{"compound": "RuIr3O8", "space_group": "Immm, No. 71", "method": "r²SCAN", "rigidity modulus [GPa]": 108, "modulus of elasticity in tension [GPa]": 287, "Poisson ratio (ν)": 0.33, "volumetric mass density [g/cc]": 10.6, "bulk modulus −V(∂P/∂V) [GPa]": 283, "universal elastic anisotropy index": 3.1}
{"compound": "La5Cu2Bi", "space_group": "I4/mcm, No. 140", "method": "r²SCAN", "mean La Bader volume [Å³]": 28.4, "mean Cu Bader volume [Å³]": 27.6, "mean Bi Bader volume [Å³]": 43.5}
{"compound": "YSc2NiCu2Al3", "space_group": "Amm2, No. 38", "method": "r²SCAN", "mean atoms-in-molecules (AIM) charge on Y [e]": 1.57, "mean atoms-in-molecules (AIM) charge on Sc [e]": 1.53, "mean atoms-in-molecules (AIM) charge on Ni [e]": -2.99, "mean atoms-in-molecules (AIM) charge on Cu [e]": -1.86, "mean atoms-in-molecules (AIM) charge on Al [e]": 0.69}
{"compound": "Ni2CuGa", "space_group": "Pmmn", "method": "r²SCAN", "magnitude of the Cu quadrupole coupling constant [MHz]": 3.59, "highest NQR transition frequency for Cu [MHz]": 1.81, "main component V_zz of the EFG tensor at Ga [×10²¹ V/m²]": 0.69, "quadrupole asymmetry parameter for gallium": 0.33, "magnitude of the Ga quadrupole coupling constant [MHz]": 2.87, "highest NQR transition frequency for Ga [MHz]": 1.46}
{"compound": "Y3RhCu2", "space_group": "P-3m1, No. 164", "method": "r²SCAN", "remark": "metallic, and in good metals electrons carry most of the heat", "bulk-to-shear modulus ratio": 2.41, "longitudinal speed of sound [km/s]": 4.49, "shear-wave speed c_s [km/s]": 2.32, "average acoustic velocity [km/s]": 2.60, "T_D [K]": 283, "κ_min [W/(m K)]": 0.68}
{"compound": "Os3Al2Si3", "space_group": "P-1, No. 2", "method": "r²SCAN", "volume [Å3/atom]": 14.2}
{"compound": "CaAg2Au4Ge", "space_group": "R-3m", "method": "r²SCAN", "resistivity × MFP, worst axis [×10⁻¹⁶ Ω m²]": 18.0}
{"compound": "LaAu9Bi2", "space_group": "R-3m, No. 166", "method": "r²SCAN", "ħω_p (intraband, unscreened) [eV]": 3.16, "lowest principal unscreened plasma frequency [eV]": 2.84, "energy of the lowest-lying plasmon [eV]": 11.01, "solar absorptance at zero transmittance [%]": 41, "fraction of daylight transmitted by a 10-nm-thick film [%]": 23, "width of the energy range where the principal components of Re ε differ in sign [eV]": 0.00}
{"compound": "Zr3Ag2", "space_group": "I4/mmm, No. 139", "method": "r²SCAN", "remark": "metallic, and in good metals electrons carry most of the heat", "bulk-to-shear modulus ratio": 2.39, "longitudinal speed of sound [km/s]": 4.57, "shear-wave speed c_s [km/s]": 2.37, "average acoustic velocity [km/s]": 2.65, "T_D [K]": 288, "κ_min [W/(m K)]": 0.69}
{"compound": "Cs2PaI2Br4", "space_group": "C2/m, No. 12", "method": "r2SCAN+rVV10 shifted to the HSE06 gap", "photon energy at which the direct absorption coefficient reaches 1 μm⁻¹ [eV]": 4.38, "computed absorption onset relative to the band gap [eV]": 1.13, "photon energy at which the direct absorption coefficient reaches 10 μm⁻¹ [eV]": 5.45, "direct optical absorption coefficient α at λ = 589 nm [per μm]": 0.00, "ideal solar cell efficiency η (thickness L = 0.5 μm, direct absorption) [%]": 0.1}
{"compound": "Cs2CaGeBr6", "space_group": "Fm-3m", "method": "r2SCAN+rVV10", "computed energy gap [eV]": 3.54}
{"compound": "Sr2AuN", "space_group": "R3m, No. 160", "method": "r²SCAN", "bulk-to-shear modulus ratio": 1.93, "longitudinal speed of sound [km/s]": 3.50, "shear-wave speed c_s [km/s]": 1.94, "average acoustic velocity [km/s]": 2.16, "T_D [K]": 222, "κ_min [W/(m K)]": 0.49}